Simulation summary

We ran HSE06 on Ba4TeS3 [Pm-3m] and found that its calculated band gap E_g is 2.79 eV.
When MnTe [Cmc21] is calculated with DD-RSH-CAM, the calculated band gap E_g is 3.12 eV. In the lab, MnTe (NiAs type, P63/mmc) shows an optical gap of 1.3 eV (bulk, p-d transition).